Calculated properties

Compound & Space group & Theory & Result \\
\hline
K₄Pb₂S₂TeSe & Pm, monoclinic & DFT (PBEsol) & vL (polycrystal) 2.480 km/s; transverse elastic wave velocity in the polycrystal 1.344 km/s; ΘD (elastic) 134.2 K \\
Ba2Mg3Ge & R-3m & r2SCAN meta-GGA & lowest Γ-point phonon frequency excluding acoustic modes (imaginary reported as negative) 55.10 cm⁻¹ \\